First-principles data

Calculations on the C–N complex (C_Al–N_O) in sapphire (aluminium oxide) with PBE0 (remark: the host may rearrange around C_Al(-2)) yield a pairing energy for C_Al′′ + N_O′ ⇌ (C_Al-N_O)′′′ (positive means attraction) of 0.92 eV. With r²SCAN, we obtain for La on Zr's site next to Sc on Zr's site in monoclinic ZrO2 [P21/c] a pairing energy for La_Zr′ + Sc_Zr′ ⇌ (La_Zr-Sc_Zr)′′ (positive means attraction) of -0.09 eV. Calculations on the Sc–Y complex (Sc_Hf–Y_Hf) in monoclinic hafnium dioxide [P2₁/c] with HSE06 (remark: the host may rearrange around Sc_Hf–Y_Hf(+2); the host may rearrange around Sc_Hf(+1); the host may rearrange around Y_Hf(+1)) yield a pairing energy for Fermi level at the host's own trapped hole's level (positive means attraction) of 1.17 eV. Calculations on the Al–vacancy complex (Al_Zn–Va_Te) in zinc-blende ZnTe with HSE06 (remark: the host may rearrange around Al_Zn–v_Te(-1); Al_Zn–v_Te can rearrange into a lower defect; v_Te can rearrange into a lower defect) yield a pairing energy for Al_Zn• + Va_Te× + 2 e⁻ ⇌ (Al_Zn-Va_Te)′ (positive means attraction) of 1.86 eV. With r²SCAN, we obtain for the As–Sc complex (As_Si–Sc_Si) in 4H-carborundum a pairing energy for As_Si• + Sc_Si× ⇌ (As_Si-Sc_Si)• (positive means attraction) of 0.11 eV and a pairing energy for As_Si• + Sc_Si′ ⇌ (As_Si-Sc_Si)× (positive means attraction) of 0.38 eV. Calculations on the Sc–Sr complex (Sc_Hf–Sr_Hf) in ordered Hf₀.₅Zr₀.₅O₂ [Pc] (an ordered alloy) with PBE0 (remark: the host may rearrange around Sc_Hf–Sr_Hf(+1); the host may rearrange around Sr_Hf(+1)) yield a pairing energy for Sc_Hf× + Sr_Hf• ⇌ (Sc_Hf-Sr_Hf)• (positive means attraction) of 0.68 eV. With r²SCAN, we obtain for S on Si's site next to interstitial Ni in diamond cubic Si [Fd-3m] a pairing energy for S_Si•• + Niᵢ× ⇌ (S_Si-Niᵢ)•• (positive means attraction) of 0.12 eV, a pairing energy for S_Si• + Niᵢ× ⇌ (S_Si-Niᵢ)• (positive means attraction) of 0.17 eV and a pairing energy for S_Si× + Niᵢ× ⇌ (S_Si-Niᵢ)× (positive means attraction) of 0.44 eV. Calculations on the Ca–H complex (Ca_Ga–Hᵢ) in alpha-gallium(III) nitride with r²SCAN yield a pairing energy for Ca_Ga′ + Hᵢ• ⇌ (Ca_Ga-Hᵢ)× (positive means attraction) of 1.58 eV. Calculations on the C–S complex (C_O–S_O) in α-quartz silicon dioxide [P3₂21] with PBE0 yield a pairing energy for C_O• + S_O× ⇌ (C_O-S_O)• (positive means attraction) of 2.57 eV and a pairing energy for C_O× + S_O× ⇌ (C_O-S_O)× (positive means attraction) of 0.67 eV. With r²SCAN, we obtain for C on O's site next to interstitial H in beta-Ga2O3 [C2/m] (remark: C_O–H_i(+5) may not be converged; the host may rearrange around C_O–H_i(+5)) a pairing energy for C_O•••• + Hᵢ• ⇌ (C_O-Hᵢ)••••• (positive means attraction) of -1.28 eV. With HSE06, we obtain for the N–vacancy complex (N_B–Va_B) in h-boron nitride [P6₃/mmc] (remark: the host may rearrange around N_B–v_B(-3); N_B–v_B(-3) may not be converged; the host may rearrange around N_B(-1); v_B(-3) may not be converged; v_B can rearrange into a lower defect) a pairing energy for Fermi energy at the conduction band edge (positive means attraction) of 0.80 eV. With r²SCAN, we obtain for the As–Si complex (As_Ga–Si_Ga) in zinc-blende gallium(III) arsenide a pairing energy for As_Ga•• + Si_Ga• ⇌ (As_Ga-Si_Ga)••• (positive means attraction) of -0.53 eV, a pairing energy for As_Ga• + Si_Ga• ⇌ (As_Ga-Si_Ga)•• (positive means attraction) of -0.22 eV and a pairing energy for As_Ga× + Si_Ga• ⇌ (As_Ga-Si_Ga)• (positive means attraction) of 0.09 eV. Calculations on the C–Ge complex (C_O–Ge_In) in c-indium sesquioxide with r²SCAN (remark: the host may rearrange around C_O–Ge_In(+5); C_O–Ge_In(+5) may not be converged; the host may rearrange around C_O(+4)) yield a pairing energy for C_O•••• + Ge_In• ⇌ (C_O-Ge_In)••••• (positive means attraction) of -0.65 eV. Calculations on the Ge–Ge complex (Ge_La–Ge_La) in A-type lanthanum(III) oxide with HSE06 (remark: some electrons of Ge_La–Ge_La(-4) may be the host's own; Ge_La–Ge_La(-4) may not be converged; the host may rearrange around Ge_La–Ge_La(-4)) yield a pairing energy for Ge_La′′′ + Ge_La′ ⇌ (Ge_La-Ge_La)′′′′ (positive means attraction) of -0.05 eV. With HSE06, we obtain for C on N's site next to Zn on Al's site in wurtzite AlN [P63mc] (remark: C_N–Zn_Al(+3) has rearranged away from the named sites) a pairing energy for C_N••• + Zn_Al× ⇌ (C_N-Zn_Al)••• (positive means attraction) of 3.28 eV.